DFT results

crystal; system; functional; remark; energy difference between the polarities (polarized up minus down) [J/m²]
a shorted capacitor of polar (Pca21) Hf0.5Zr0.5O2 (001) between Mo(110) electrodes; 8 cation planes thick, ordered alloy, bcc Mo strained to fit the film, abrupt single-domain model, polarization counted from cubic fluorite, with Ti in place of the metal of the electrode's first plane at its top interface; RPBE on r²SCAN+rVV10 geometries; not checked against measurements; 0.69
metal-ferroelectric-metal stack of (001)-oriented P4mm PbZr0.5Ti0.5O3 and Ir(001) electrodes at zero bias; 16 cation planes thick, ending in (Zr,Ti)O2 below and PbO above, ordered alloy, fcc Ir strained to fit the film, abrupt single-domain model; PBEsol with a finer k-mesh on r²SCAN+rVV10 geometries; not checked against measurements; -0.84
shorted capacitor of polar (Pca21) Hf0.5Zr0.5O2 (001) on Ti-ended TiN(111) and under Nb-ended NbN(111); 8 cation planes thick, ordered alloy, rock-salt TiN and rock-salt NbN strained to fit the film, abrupt single-domain model, polarization counted from cubic fluorite; spin-polarized r²SCAN+rVV10 on geometries relaxed without spin; "not checked against measurements; an electrode reconstructed"; -0.40
a shorted capacitor of polar (Pca21) ZrO2 (001) between Ti-ended TiN(111) electrodes; 8 cation planes thick, rock-salt TiN strained to fit the film, abrupt single-domain model, polarization counted from cubic fluorite, with 1/2 O added and 1/2 H added for each outermost cation at its top interface; PBEsol with a finer k-mesh on r²SCAN+rVV10 geometries; not checked against measurements; -0.29
shorted metal-ferroelectric-metal structure of Pca2_1 ZrO2(111) with Ru(0001) as top and bottom electrodes; 6 cation planes thick, hcp Ru strained to fit the film, abrupt single-domain model, polarization counted from cubic fluorite, with 1/2 O added for each outermost cation at its top interface; PBEsol with a finer k-mesh on r²SCAN+rVV10 geometries; not checked against measurements; -0.52
wurtzite Al0.67Sc0.33N(0001) film sandwiched between two W(110) electrodes under short-circuit boundary conditions; 8 cation planes thick, ordered alloy with zigzag chains of the rarer cation, bcc W strained to fit the film, abrupt single-domain model, with 1/3 N removed for each outermost cation at its top interface; PBEsol with a finer k-mesh on r²SCAN+rVV10 geometries; not checked against measurements; 0.49
wurtzite Al0.67Sc0.33N(0001) film sandwiched between two Mo(110) electrodes under short-circuit boundary conditions; 8 cation planes thick, ordered alloy with zigzag chains of the rarer cation, bcc Mo strained to fit the film, abrupt single-domain model, with 1/3 N removed for each outermost cation at its top interface; PBEsol with a finer k-mesh on r²SCAN+rVV10 geometries; not checked against measurements; 0.40